DFT results

formula; system; method; remark; result
C2/m β-Ga2O3 as a free-standing (100) film of 6 cation layers; 1 substitutional Sc on Ga sites per 35 Å² cell, cation layer 2, no adsorbates, 2×1 in-plane supercell, hkl relative to a 12.2 Å × 3.0 Å × 5.8 Å cell; r2SCAN on r2SCAN+rVV10 geometries; not checked against measurements; "solution energy (taking up bixbyite Sc2O3 and giving off β-Ga2O3) 0.250 eV per Sc; change on doping in the vacuum-level step (face near the dopants minus far face) -0.17 eV"
free-standing (001) slab of polar orthorhombic (Pca21) Hf0.5Zr0.5O2 with 6 cation layers; polar c axis, alternate Hf and Zr layers, 1 × 2 in-plane cell, OH⁻/H⁺ passivation (2 of each, OH⁻ on the positive face, H⁺ on the negative face), 2 Sc-for-Hf substitution and 1 O vacancy per 53 Å² cell, dopants in the outermost cation plane at the positive face; one-shot HSE06 on r2SCAN+rVV10 orbitals and geometries; "not checked against measurements; includes a lasting rearrangement of the host"; solution energy (taking up bixbyite Sc2O3 and giving off monoclinic HfO2) 0.031 eV per Sc
free-standing (101)-oriented anatase TiO2 film (I41/amd, 6 cation layers thick); p(2×1), clean surfaces, 2 substitutional Sc at Ti sites with 1 O vacancy per 39 Å² cell, dopants in the surface cation layer; r2SCAN+rVV10; not checked against measurements; "solution energy (taking up bixbyite Sc2O3 and giving off rutile TiO2) 0.879 eV per Sc; change on doping in the vacuum-level step (face near the dopants minus far face) -0.65 eV"